Task: estimate the r2SCAN result for a Ga-for-In substitution (Ga_In) (site 2 of 2) in Ag15AuIn4 in P4/mmm, tetragonal (1 out of 8).
Answer: D(E) averaged from about 0.4 eV below to about 0.4 eV above EF 0.294 states/eV per atom

Q: What does PET-OMAD-S (machine-learned potential) give for a (100) slab of GeHgTe4Tl2 in I-42m, tetragonal (12.5 Å slab)?
A: The surface energy γ is 0.17 J/m^2.